{"formula": "a-SiO₂ in the dried state (surface concentration of free OH: 1.4/nm²) with Si sites that are strained and exposed", "case": "reaction O-H* + SnCl4 → O-SnCl3* + HCl, 1.45 nm² supercell", "xc": "rev-vdW-DF2//r2SCAN+rVV10", "remark": "not checked against measurements; one patch of a glass that a learned potential made; the slab has a lower form", "reaction energy (from the separated reactants to the adsorbed products) [eV]": -0.06, "reaction energy (from the separated reactants to the separated products) [eV]": 0.22, "desorption energy of the gaseous product [eV]": 0.28}
{"formula": "O interstitial in amorphous InGaZnO₄ (cooling rate 3 K/ps)", "case": "charge 0, as a peroxide ion, with O bonded to Ga at 1.89 Å, Zn at 2.01 Å, Ga at 2.27 Å, and O bonded to Ga at 1.96 Å, Zn at 2.26 Å", "xc": "r2SCAN meta-GGA", "remark": "a learned potential made the glass", "O-O bond length [Å]": 1.512, "highest harmonic wavenumber of the defect's atoms, with the host held [cm-1]": 851, "mean Bader charge of that O [e]": -0.72}